Computed values

- gas-phase dissociation EtCOMe → CH3CO + C2H5, parent molecule: 2-butanone: PBE0-D3(BJ)//ωB97X-D3(BJ) (remark: not checked against measurements) bond strength (BDE, 0 K) 3.43 eV
- the gas-phase dissociation SiMeBr3 → SiMeBr2 + Br: PBE0-D3(BJ)//ωB97X-D3(BJ) (remark: not checked against measurements) bond strength (BDE, 0 K) 3.88 eV
- gas-phase dissociation NEtMe2 → NEtMe + CH3, parent molecule: ethyldimethylamine: PBE0-D3(BJ)//ωB97X-D3(BJ) (remark: not checked against measurements) bond strength (BDE, 0 K) 3.11 eV
- gas-phase dissociation SnMe3(NMe2) → SnMe3 + NMe2: B2GP-PLYP-D3(BJ)//ωB97X-D3(BJ) (remark: not checked against measurements) bond strength (BDE, 0 K) 2.75 eV
- gas-phase bond fission of AsHF2 yielding AsF2 + H: ωB97M-V//ωB97X-D3(BJ) (remark: not checked against measurements) bond strength (BDE, 0 K) 2.82 eV
- gas-phase bond fission of OsO3F2 yielding OsO2F2 + O: ωB97M-V//ωB97X-D3(BJ) (remark: not checked against measurements; far from the other functionals) bond strength (BDE, 0 K) 3.04 eV
- the gas-phase dissociation ZnMe(NC4H8) → ZnMe + NC4H8, ligand: pyrrolidino: ωB97M-V//ωB97X-D3(BJ) (remark: not checked against measurements) bond strength (BDE, 0 K) 2.92 eV
- vapor-phase Rh(SiH3)(CO)4 splitting into neutral Rh(CO)4 and SiH3 fragments: r2SCAN-D4//ωB97X-D3(BJ) (remark: not checked against measurements) bond strength (BDE, 0 K) 2.54 eV
- gas-phase dissociation SiH2(OEt)2 → SiH2(OEt) + OEt: PBE0-D3(BJ)//ωB97X-D3(BJ) (remark: not checked against measurements; a structure keeps a stray imaginary mode) bond strength (BDE, 0 K) 4.70 eV
- gas-phase dissociation Al(hfac) → Al + hfac, hfac: hexafluoroacetylacetonato: r2SCAN-D4//ωB97X-D3(BJ) (remark: not checked against measurements) bond strength (BDE, 0 K) 5.18 eV
- the gas-phase dissociation S(OH)(OEt) → S(OH) + OEt: ωB97M-V//ωB97X-D3(BJ) (remark: not checked against measurements; a structure keeps a stray imaginary mode) bond strength (BDE, 0 K) 2.72 eV
- the gas-phase dissociation RuF2(OH) → RuF(OH) + F: r2SCAN-D4//ωB97X-D3(BJ) (remark: not checked against measurements) bond strength (BDE, 0 K) 3.84 eV